First-principles data

LDA run on intermetallic AgAl₃(001) surface [P4/nmm, No. 129], 15.8 Å film finished: workfunction = 4.80 eV
r²SCAN+rVV10 run on rocksalt CdO, W dopant on a Cd site, 1 in 16 finished: substitutional energy = 1.25 eV
PBEsol run on strontium copper oxide Sr₅Cu₂O₈ [I4/mmm, No. 139], neutral B interstitial, 45-atom cell (remark: doubtful: the moment doesn't fit the electron count, so bands are partly filled on this k-mesh) finished: net spin magnetisation per cell = 0.556 μ_B, largest atomic spin magnetic moment = 0.098 μ_B
LDA run on Y₈As₄PSe₃ [R3̄m, No. 166], neutral P antisite on the As site (site 1 of 2), 32-atom cell, from the pure elements (remark: doubtful: it includes the strain energy of another functional's geometry) finished: energy of formation = -0.02 eV